{"formula": "Mo4SSeTe6", "sg": "P3m1, #156", "xc": "rev-vdW-DF2", "remark": "doubtful: the gap is so narrow that the bands may be crossed or inverted", "theoretical smallest direct gap [eV]": 0.079}